Calculated properties

Sc10Sb3As3 (P-62m), P substituting for As, 1 in 6 / DFT-LDA (remark: doubtful: it includes the strain energy of another functional's geometry) / ΔE_sub: -0.06 eV
(001)-oriented cubic B₁₂Ho surface (Fm3̄m), 3.7 Å thick film / PBEsol+U (remark: doubtful: the cell isn't fully relaxed) / surface formation energy: 4.01 J m⁻²
AuCu2Zn (Pmmm) / WC / density of states N(E) averaged over approximately E_F ± 0.4 eV: 0.289 states/eV per atom
tetragonal Ag₇Cu (I4/mmm) / WC / density of states N(E) averaged over approximately E_F ± 0.4 eV: 0.277 states/eV per atom
Bi2SO6 (C2/c), Te substituting for S, 1 in 4 / HSE / theoretical largest energy gap near the Fermi level: 3.246 eV / theoretical HOMO-LUMO gap: 3.246 eV
trigonal F₃FrK₂ (P3̄m1) / r2SCAN+SOC / E_form: -2.85 eV atom⁻¹
As₂O₃, Si on the As site (Si_As) (site 2 of 2) in a sheet, 1 in every 8 substituted / GGA-PBEsol (remark: doubtful) / IP: 4.81 eV
rhombohedral Fe₃Ga₂ (R3̄m) / PET-OMat-S (machine-learned potential) (remark: without LO-TO splitting) / highest Γ-point phonon frequency: 252 cm⁻¹
ZrP2O6F2 (P-3m1), sheet, 2 layers / DFT-LDA / E_vac − E_CBM: 4.00 eV
tetragonal CdO₂Zn (I4̄2d), neutral interstitial O (Oᵢ), relative to the pure elements, supercell of 32 atoms / SevenNet-0 (machine-learned potential) / formation energy E_f: 1.55 eV
BaInPdSn₂, (100)-oriented slab, approximately 10 Å thick, indexed in the unit cell of the ordered structure / HSE12s+SOC / work function φ: 3.65 eV
monoclinic GaPtS (P2₁) / GGA-PBEsol (remark: doubtful: the gap is so narrow that the bands may be inverted) / hole effective mass m_h* harmonically averaged over directions: 0.220 m0